Mg ZIF with Br at position 2 and Br at 4 and 5 was studied in PBE-D3, where its index of refraction (n) equals 1.527 and its largest pore cavity diameter d<sub>LCD</sub> equals 8.47 angstrom.